| crystal | symmetry | case | functional | result |
|---|---|---|---|---|
| NiMn2SnO6 | P1 | 119Sn Mössbauer spectrum | r²SCAN | δ(Sn) relative to CaSnO<sub>3</sub> or SnO<sub>2</sub> 0.31 mm/s; Sn Mössbauer ΔE<sub>Q</sub> -0.40 mm/s; electric field gradient V<sub>zz</sub> at Sn 4.36 ×10²¹ V/m²; Sn-site field-gradient asymmetry parameter 0.83 |
| AgCu<sub>2</sub>O<sub>2</sub>(SO<sub>4</sub>)<sub>2</sub> | C2/m | - | r²SCAN | plasma frequency 0.35 eV; rms Fermi velocity ⟨v_F²⟩^(1/2) 1.21 ×10⁵ m/s; λ × ρ<sub>0</sub> 511 ×10⁻¹⁶ Ω m²; lowest Drude plasma frequency 0.06 eV; max. plasma freq. 0.51 eV; figure of merit ρλ along the optimal transport axis 249 ×10⁻¹⁶ Ω m² |